Bi2GeS4 [R3m, No. 160] / r²SCAN+rVV10 / shear modulus 22 GPa / Young's modulus 54 GPa
DyZn5 [P6/mmm] / r²SCAN / bulk modulus 93 GPa
TiTbO3F [C2/m, No. 12] / r²SCAN / volume 13.7 Å³ per atom
Ti3H4 [Fd-3m] / r²SCAN / bulk modulus 134 GPa
TaBi3O7 [P-1, No. 2] / r²SCAN+rVV10 / largest acousto-optic figure of merit for longitudinal sound 27.70 10⁻¹⁵ s³/kg / largest Brillouin figure n⁷p²/ρv 508 10⁻⁹ m² s/kg / change of the mean refractive index with pressure 16.27 10⁻³ per GPa / largest stress-optic coefficient 10.22 per TPa
TeSO4 [Cc, No. 9] / HSE / calculated band gap 4.21 eV
GaCd2CuTe4 [I-4, No. 82] / HSE / calculated least direct gap 1.26 eV / calculated band gap with spin-orbit coupling 1.00 eV / density 5.77 g/cm³ / energy above competing phases 12 meV/atom
Al3Sc7 [Immm, No. 71], (100) surface plane / GGA-PBEsol / work function 3.65 eV
HgZn2Te3 [Cc] / DD-r²SCANH with spin-orbit coupling / excess of the least direct gap over the band gap by DD-r2SCANH 0.00 eV
FeCu3Na4O8 [R-3m, No. 166] / r²SCAN+U, with HSE06's ε∞ / static dielectric constant 12.7
PrPd3Sb2 [C2/m] / r²SCAN / mean ε2 of the transitions between bands from 800 to 2500 nm 34.4 / mean absorption of a small sphere in water from 700 to 1350 nm 6.7 μm² per μm³ / mean absorption of a small sphere in water from 400 to 700 nm 18.9 μm² per μm³
ZnCd4Se5 [R3m, No. 160] / a photodiode's simulation (drift-diffusion, with HSE06's gap and carriers and r²SCAN's spectrum) / bandwidth-efficiency product 0.00 GHz / quantum efficiency at 850 nm 0.00 %
PtMnSb [F-43m, No. 216] / r²SCAN, from the optical spectrum / plasma energy of the free electrons 5.29 eV
Ba2AsCl [R-3m], (0001) surface / r²SCAN / ionization energy 3.81 eV
Ir2Zr3Y [Pmc21, No. 26] / r²SCAN, from the optical spectrum / plasma energy of the free electrons 2.68 eV
silver tellurite [P21/c, No. 14] / TASK / calculated excess of the least direct gap over the band gap in TASK 0.17 eV
PdNb2Se6 [C2/m, No. 12] / r²SCAN+rVV10 / shear modulus 22 GPa / Young's modulus 56 GPa
AlAg2BSe4 [I-4, No. 82] / G₀W₀@r²SCAN, with spin-orbit coupling where it matters, at 300 K / density-of-states mass of the electrons by G0W0 0.16 mₑ
Y4N3 [R-3m, No. 166] / r²SCAN / formation energy -1.66 eV per atom
Ti5ScN4 [C2/m, No. 12] / phonons alone in r²SCAN, at 300 K / mean free path of electrons at 300 K 4.8 nm / phonon-limited resistivity at 300 K 39.90 μΩ cm
FeSi3 [P21/m, No. 11], (10-1) surface plane, treated as non-magnetic / r²SCAN / work function 4.62 eV
AlCuPt2 [P4/mmm, No. 123] / r²SCAN / spin polarisation of the current, negative for the minority spin 0.00 % / lowest plasma frequency of any direction 3.79 eV / highest plasma frequency of any direction 5.18 eV / resistivity times mean free path 20.5 10⁻¹⁶ Ω m² / resistivity times mean free path, along the best axis 15.5 10⁻¹⁶ Ω m² / resistivity times mean free path, along the worst axis 24.5 10⁻¹⁶ Ω m²
WSn3O6 [C2/c, No. 15] / r²SCAN+rVV10 / magnetic moment 0.00 μB per atom
NiSbAs [P213] / r²SCAN+rVV10 / volume 17.9 Å³ per atom